Calculated properties

the aqueous cleavage of the Si-O bond of Si(OH)3-OSi(OH)3 (a cluster model of SiO2) by acid hydrolysis with H3O⁺, no further explicit waters, etchant at 1 mol/L, associative path / PBE0-D3(BJ)/SMD//B3LYP-D4 (remark: this method missed its lab check; with so few waters the separated reactants lie too high, so the etchant seems too reactive) / Gibbs energy of activation at 25 °C taken as the largest increase from the reactants or any preceding minimum 98.1 kJ mol⁻¹ / lg(k/s⁻¹) per bond from Eyring theory at 25 °C and c(etchant) = 1 mol/L -4.4
wet-etch step in which aqueous F⁻ breaks the Si-O bond of the SiO2 cluster model Si(OH)3-OSiH3, 3 further explicit waters, etchant at 1 mol/L, associative path / ωB97M-V/SMD//B3LYP-D4 (remark: this method missed its lab check) / gas-phase electronic energy term in the Gibbs free energy barrier ΔG‡ at 25 °C -110.4 kJ mol⁻¹ / implicit-solvent correction to the activation free energy at 25 °C 87.7 kJ mol⁻¹ / contribution of the zero-point energy change to the free energy of activation at 25 °C 16.2 kJ mol⁻¹ / thermal enthalpy component of the free energy barrier at 25 °C -6.6 kJ mol⁻¹ / entropy correction (-TΔS) to the Gibbs activation energy at 25 °C 70.2 kJ mol⁻¹
transition state of the gas-phase reaction WCl5 + cyclo[NHSiH2NHSiH2] → W(cyclo[NSiH2NHSiH2])Cl4 + HCl, doublet path; second reactant: a molecular model of a silazane ring of two Si; surface modeled: silicon nitride / ωB97X-D3(BJ) / length of the W-Cl bond being cleaved 2.68 angstrom / MBO of the breaking W–Cl bond 0.45 / length of the H-N bond being cleaved 1.46 angstrom / MBO of the breaking H–N bond 0.21 / forming W–N bond length 1.97 angstrom / Mayer bond order of the forming W-N bond 0.93
scission of SiH2I2* into SiH2I* and I* on the (011) face of PtSi terminated by Si (axes b < a < c) / rev-vdW-DF2 (remark: this method missed its lab check) / activation barrier relative to the adsorbed reactant 0.10 eV / transition-state energy referenced to the vapor-phase reactant -0.48 eV
wurtzite ZnO [P63mc], P on O's site, neutral, 1 unpaired electron / DFT-HSE06 / P-Zn bond length (2 nearest Zn atoms) 2.24 angstrom / spring constant along the P–Zn axis for each of the 2 nearest Zn atoms 7.0 eV/Å² / P–Zn distance (3rd nearest Zn atom) 2.25 angstrom / P–Zn bond-stretching force constant k (3rd closest Zn atom) 7.9 eV/Å² / interatomic distance r(P–Zn) to the 4th closest Zn atom 2.31 angstrom / bond-stretching force constant k between P and its 4th closest Zn atom 4.6 eV/Å²
third intermediate in the aqueous cleavage of the Si-C bond of Si(CH2SiH3)2(OH)-CH2SiH3 (a cluster model of SiC or SiCO) by acid hydrolysis with H3O⁺, 3 further explicit waters, etchant at 1 mol/L, dissociative path; at this point: with the bond broken and nothing in its place / ωB97M-V/SMD//B3LYP-D4 / IAO charge on the central Si atom 1.64 e / IAO partial charge of the leaving carbon atom -0.89 e
pristine am-InGaZnO4 surface, C atom (bonded to 2 H, C and In, and to Zn of the surface) of intact adsorbed InEt3, coverage 0.86 per nm² / PBEsol ΔSCF on r2SCAN+rVV10 geometries (remark: not checked against measurements; one small patch, and a learned potential made the glass; at best metastable, as a reacted form is lower) / core-level C 1s binding-energy shift (relative to C bonded to 2 H, C and In in gaseous InEt3) 0.28 eV
4H-silicon carbide, H–B complex (H_i–B_Si), 4H polytype, charge 0, on the Si site with 4 C at 1.89 to 1.90 Å, atom: B with 3 C at 1.65 Å, part of the defect / DFT-r2SCAN / ground-state Bader charge of B 1.75 e
clean Ge(001)-2×1, reaction BH3(g) → BH2* + H* (dissociative adsorption) at the two atoms of one dimer (bare Ge and bare Ge), 2.56 nm² cell / r2SCAN+rVV10 (remark: this method missed its lab check on barriers) / activation energy from the adsorbed state 0.13 eV / saddle-point energy relative to the separated reactants -1.35 eV
RuCl3(ads) on Ru(0001) / r2SCAN+rVV10//rev-vdW-DF2 (remark: the same calculation in rev-vdW-DF2 missed its lab check on binding energies; some starts fell apart, so it may be short-lived) / adsorption Gibbs free energy ΔG_ads(T, p) at T = 200 °C and p = 10 Pa, harmonic approximation -3.85 eV / adsorption Gibbs free energy ΔG_ads(T, p) at T = 300 °C and p = 10 Pa, harmonic approximation -3.57 eV / adsorption Gibbs free energy ΔG_ads(T, p) at T = 400 °C and p = 10 Pa, harmonic approximation -3.29 eV
2H-aluminum nitride, Se atom occupying a N lattice site (Se_N), in its lowest form at each charge / DD-r2SCAN (remark: not checked against measurements) / V_rel (q = +1, E_F = VBM) 15.5 Å³ / relaxation volume for q = +1, E_F at the CBM 22.5 Å³ / biaxial strain coefficient of the formation energy ((001) plane, tensile strain positive) in charge state +1, Fermi energy at the valence-band maximum -228 meV/% / formation energy change per unit tensile strain under [100] uniaxial stress, q = +1, E_F at the valence band maximum -81 meV/%
amorphous indium-gallium oxide (1:5 In:Ga), Ga atom (bonded to 4 O and 1 H; to 4 O without the defect; 2.04 Å from the defect) at an O vacancy holding one H (charge -1; as H on metal; the missing O was bonded to 3 Ga; nearest metals Ga at 2.1 Å, Ga at 2.2 Å, Ga at 2.3 Å, Ga at 3.1 Å and Ga at 3.7 Å) / HSE06 on r2SCAN geometries (remark: such values missed their lab check; a learned potential made the glass; metals trap two of the electrons, and in HSE06 such forms are almost never as stable as charge +1; includes a lasting rearrangement of the glass) / ⁷¹Ga quadrupolar coupling constant C_Q 19.6 MHz
clean (100) surface of TiC, reaction SiMe3(NMe2) → C5H14NSi* + H* (by C-H scission; SiMe3(NMe2) = (dimethylamino)trimethylsilane), 1.21 nm² cell, gas at 10 Pa / transition-state theory on r2SCAN+rVV10 (remark: this method missed its lab check on sticking probabilities; with estimated vibrations) / log10 of the attempt frequency for reaction from the adsorbed state in s⁻¹ at 250 °C 10.8 / log10(k/s⁻¹) from the adsorbed state at 250 °C 1.0
reaction Ni(acac)2* + H* → Ni(acac)* + Hacac* on Ni/Si-terminated NiSi(111), Hacac: acetylacetone (enol), acac: acetylacetonate / harmonic transition-state theory on optB88-vdW//rev-vdW-DF2 (remark: the same calculation in rev-vdW-DF2 missed its lab check on barriers; only an estimate, as no saddle converged) / base-10 logarithm of the per-site reverse rate constant in s⁻¹ at 300 °C and unit coverages -4.6
uncovered (111) face of CoSi2 with a terminal silicon–cobalt–silicon trilayer, Si atom (in Cl5Si2; bonded to 3 Cl and Si) of reacted Si2Cl6 (split into Cl5Si2 (on Co) and Cl (on Co and Si)), coverage 0.91 per nm² / PBEsol ΔSCF on r2SCAN+rVV10 geometries (remark: its lab check passed, but had no case like this; other products may be lower) / binding energy E_b of the silicon 2p3/2 level with respect to the Fermi energy after calibration to one experimental line 101.61 eV / Si 2p3/2 chemical shift referenced to the substrate's own Si 2p3/2 line 2.04 eV
amorphous Si3N4 with 4.3 NH2 and 4.3 NH per nm², reaction N-H* + SiCl4 → N-SiCl3* + HCl, 1.16 nm² cell / r2SCAN+rVV10 (remark: not checked against measurements; its edge-sharing tetrahedra may be unusually reactive; one patch of a glass that a learned potential made; the slab has a lower form) / overall energy change of reaction from isolated reactants to isolated products -0.52 eV
the reaction RhH(PF3)* → RhH* + PF3* on Rh(111) / harmonic transition-state theory on rev-vdW-DF2 (remark: this method missed its lab check on barriers) / base-10 logarithm of the per-site reverse rate constant in s⁻¹ at 300 °C and unit coverages 12.1
amorphous indium-zinc oxide (2:1 In:Zn), O atom (of a hydroxyl; neighbours Zn at 2.08 Å (which has 5 O), In at 2.24 Å (5 O), Zn at 2.26 Å (5 O); H at 0.980 Å; 0.98 Å from the defect) at interstitial H (charge -1; as a hydroxyl; nearest metals Zn at 2.5 Å, Zn at 2.6 Å, In at 2.6 Å, In at 2.6 Å and In at 2.8 Å) / HSE06 on r2SCAN geometries (remark: such values missed their lab check; a learned potential made the glass; it may ionize in a larger cell; metals trap two of the electrons, and in HSE06 such forms are almost never as stable as charge +1; includes a lasting rearrangement of the glass) / ¹⁷O C_Q -4.88 MHz / EFG asymmetry parameter η 0.55
amorphous Al2O3 with 7.2 OH per nm², reaction O-H* + GaCl3 → O-GaCl2* + HCl, 1.11 nm² cell / optB88-vdW//r2SCAN+rVV10 (remark: r2SCAN+rVV10 missed its lab check on barriers; includes a surface proton's move; one patch of a glass that a learned potential made; other bonds change too; the saddle covers only part of the step; the slab has a lower form) / activation barrier from the adsorbed state 1.24 eV
SrTiO3 (perovskite, 4 f.u.) with 1 Sc-for-Ti and 1 Ta-for-Ti substitutions, lowest arrangement found, stress-free, space group P1, pseudocubic axes a ≤ b ≤ c / PBEsol on r2SCAN+rVV10 geometries (remark: not checked against measurements; its symmetry isn't settled) / mean Born effective charge Z*_aa of O -2.92 e / average Born effective charge of O along the b axis -2.92 e / site-averaged BEC of O along c -3.01 e
α-aluminum fluoride [R-3c], Ta in an interstitial position (Ta_i) / DFT-r2SCAN / Bader charge of the Ta atom in charge state +5 3.34 e / Bader charge of the Ta atom in charge state +4 2.84 e / Bader charge of the Ta atom in charge state +2 1.65 e / Bader charge of the Ta atom in charge state +1 1.08 e / Bader charge of the Ta atom in charge state 0 0.51 e / Bader charge of the Ta atom in charge state -1 -0.06 e
unsupported 4-cation-layer (001) slab cleaved from ferroelectric o-Hf0.5Zr0.5O2 (Pca21), polar axis c, Hf and Zr in alternate planes, with 1 × (F⁻ added on the positive face and O replaced by F on the negative face) per 26 Å² cell / r2SCAN+rVV10 (remark: not checked against measurements) / average bond length of 2-fold coordinated F at the negative polar surface 2.14 angstrom / avg. F Bader charge (bound to 2 cations, negative polar face) -0.77 e / average bond length of 2-fold coordinated O at the negative polar surface 1.98 angstrom / avg. O Bader charge (bound to 2 cations, negative polar face) -1.20 e / average bond length of 3-fold coordinated O at the negative polar surface 2.16 angstrom / avg. O Bader charge (bound to 3 cations, negative polar face) -1.35 e
amorphous In-Ga-Zn-O (In:Ga:Zn = 2:1:1), O atom (bonded to 1 In, 1 Ga and 1 Zn; 2.92 Å from the defect) at interstitial H (charge +1; as a hydroxyl; nearest metals In at 2.6 Å, Ga at 2.6 Å, In at 2.6 Å, Ga at 2.6 Å and In at 2.9 Å) / HSE06 on r2SCAN geometries (remark: such values missed their lab check; a learned potential made the glass; includes a lasting rearrangement of the glass) / ¹⁷O C_Q 6.37 MHz
otherwise adsorbate-free Si0.25Ge0.75(001)-2×1, reaction Cl* + H* → HCl(g) (recombinative desorption) at neighbouring atoms of two dimers in one row (Si-Cl and Si-H), 2.51 nm² cell / r2SCAN+rVV10 (remark: one random arrangement of the alloy; the saddle may be that of another motion) / transition-state interatomic distance of the Cl–H bond made in the reaction 1.29 angstrom / transition-state interatomic distance of the Si–H bond broken in the reaction 3.77 angstrom / transition-state interatomic distance of the Si–Cl bond broken in the reaction 2.76 angstrom / lower bound on the imaginary frequency of the transition state 201 cm^-1